In16Nb15O48Re (R3, no. 146)
functional: r2SCAN+rVV10
remark: the magnetic order is undecided
largest site-resolved magnetic moment: 1.27 Bohr magnetons
magnetic polarization J: 0.03 T
abs(P(EF)): 5 %
energy advantage of parallel spin alignment over the best alternative arrangement: 0.0 meV per magnetic atom